Simulation summary

| Formula | System | Theory | Remark | Barrier for the same area of wall without the defect [eV] |
|---|---|---|---|---|
| Y in place of Zr paired with a vacancy of O at the 180° domain wall on (010) in polar orthorhombic (Pca21) ZrO2 | with the tetragonal pattern kept and the polar layers in register, charge +1, defect at (0, 0, 0) and (-0.25, -0.25, -0.25) of the non-polar parent's cell, 3-fold O site, one defect per 54 Å² of wall, wall moving with oxygen staying in its cation tetrahedron | LDA on r²SCAN+rVV10 geometries | not checked against measurements | 0.174 |
| substitutional Si_Hf defect at the (010) 180° domain wall of Pca2_1 HfO2 | with the tetragonal pattern reversed and the polar layers in register, which is locally Pbca, at +1% biaxial strain across the polar axis, charge 0, defect at (0, 0, 0) of the non-polar parent's cell, one defect per 53 Å² of wall, wall moving with oxygen crossing the cation plane | PBEsol on r²SCAN+rVV10 geometries | not checked against measurements | 0.836 |
| N in place of O at the 180° domain wall on (010) in polar orthorhombic (Pca21) ZrO2 | with the tetragonal pattern reversed and the polar layers in register, which is locally Pbca, charge -1, defect at (0.25, 0.25, 0.25) of the non-polar parent's cell, 4-fold O site, one defect per 54 Å² of wall, wall moving with oxygen crossing the cation plane | HSE06 on r²SCAN+rVV10 geometries | not checked against measurements | 0.768 |
| La in place of Zr paired with a vacancy of O at the 180° domain wall on (100) in polar orthorhombic (Pca21) ZrO2 | with the tetragonal pattern kept and the polar layers in register, charge +1, defect at (0, 0, 0) and (0.25, -0.25, 0.25) of the non-polar parent's cell, 3-fold O site, one defect per 51 Å² of wall, wall moving with oxygen staying in its cation tetrahedron | HSE06 on r²SCAN+rVV10 geometries | not checked against measurements; depends on the cell's width | 0.210 |
| oxygen vacancy located in the (100) 180° domain wall of tetragonal PbTiO3 | a and b constrained to SrTiO3 substrate values, total defect charge q = +2, defect at x, y, z = (0.5, 0, 0.5) in the non-polar parent phase cell, one per 65 Å² of wall area, no bowing or kinks during wall motion | r²SCAN+rVV10 | not checked against measurements | 0.317 |
| Ta in place of Zr at the 180° domain wall on (010) in polar orthorhombic (Pca21) ZrO2 | with the tetragonal pattern reversed and the polar layers in register, which is locally Pbca, charge +1, defect at (0, 0, 0) of the non-polar parent's cell, one defect per 54 Å² of wall, wall moving with oxygen crossing the cation plane | LDA on r²SCAN+rVV10 geometries | not checked against measurements | 0.690 |
| paired Al_Hf and V_O at the 180° DW on (010) in o-HfO2 (Pca2_1) | for a complex in the +1 charge state at (0, 0, 0) and (-0.25, -0.25, -0.25) of the nonpolar parent cell, one per 53 Å² of wall, 3-fold oxygen site, tetragonal distortion inverted, polar layers in registry, Pbca-like wall advancing as O moves through the cation plane | HSE06 on r²SCAN+rVV10 geometries | not checked against measurements | 0.930 |
| substitutional C on the N site at the 180° domain wall lying in the (21-30) plane of wurtzite AlN | defect of charge -1, one per 81 Å² of domain wall, -2% biaxial strain at right angles to the polar axis, IDB* advancing by moving its pre-existing kinks (one every 2½ cells) | r²SCAN+rVV10 | not checked against measurements | 1.251 |
| substitutional O on the N site at the 180° domain wall lying in the (10-10) plane of wurtzite GaN | zigzag inversion domain boundary (IDB*), charge state q = +1, one defect per 99 Å² of wall, planar wall motion | HSE06 on r²SCAN+rVV10 geometries | not checked against measurements | 3.425 |
| O_N–V_Al complex at the 180° domain wall parallel to (10-10) in wz-AlN | zigzag IDB*, defect charge -2 e, positions (0.333, 0.667, 0) and (-0.333, 0.333, 0) in fractions of the non-polar parent unit cell, 1 defect/93 Å² of domain wall, wall constrained to stay flat while moving | r²SCAN+rVV10 | not checked against measurements | 3.109 |
| substitutional Gd_Hf defect at the (110) 180° domain wall of Pca2_1 Hf0.5Zr0.5O2 | with the tetragonal pattern reversed and the polar layers in register, cations ordered in planes that alternate along c, charge -1, defect at (0.5, 0.5, 0) of the non-polar parent's cell, one defect per 74 Å² of wall, wall moving with oxygen crossing the cation plane | HSE06 on r²SCAN+rVV10 geometries | not checked against measurements; depends on the cell's width | 0.283 |
| substitutional N on the O site at the 90° head-to-tail (011) domain wall of orthorhombic Pca2_1 HfO2 | a twin that exchanges b and c, by the operation (a,c,b), charge -1, defect at (0.25, 0.75, 0.75) of the non-polar parent's cell, 3-fold O site, one defect per 74 Å² of wall, wall moving with oxygen staying in its cation tetrahedron | r²SCAN+rVV10 | not checked against measurements | 0.069 |
| K on the Ba site at the 180° ferroelectric domain wall on the (100) plane in tetragonal BaTiO3 | a and b constrained to SrTiO3 substrate values, total defect charge q = -1, defect at x, y, z = (0, 0, 0) in the non-polar parent phase cell, one per 65 Å² of wall area, no bowing or kinks during wall motion | LDA on r²SCAN+rVV10 geometries | not checked against measurements; may not be converged with the cell's length | 0.350 |
| paired Y_Hf and V_O at the 180° DW on (010) in o-Hf0.5Zr0.5O2 (Pca2_1) | opposite sign of tetragonal distortion in the two domains, no polar-layer offset, local Pbca structure, cations layered along [001], defect of charge +1 at fractional coordinates (0, 0, 0) and (-0.25, -0.25, 0.25) of the paraelectric parent, 3-coordinated oxygen site, wall area 53 Å² per defect, oxygen crosses the cation plane as the wall moves | HSE06 on r²SCAN+rVV10 geometries | not checked against measurements | 0.849 |
| H⁺ attached to O at the 180° (010) DW in polar o-phase HfO2 (Pca2_1) | tetragonal mode preserved across the wall, polar layers in registry, charge state +1, defect at (0.25, 0.25, 0.25) in the nonpolar parent cell, 4-fold coordinated O site, one defect per 53 Å² of wall, wall motion with O remaining inside its cation tetrahedron | HSE06 on r²SCAN+rVV10 geometries | not checked against measurements | 0.254 |
| substitutional Mg on the Ga site at the 180° domain wall lying in the (10-10) plane of wurtzite GaN | zigzag inversion domain boundary (IDB*), charge state q = -1, one defect per 99 Å² of wall, planar wall motion | r²SCAN+rVV10 | not checked against measurements | 3.439 |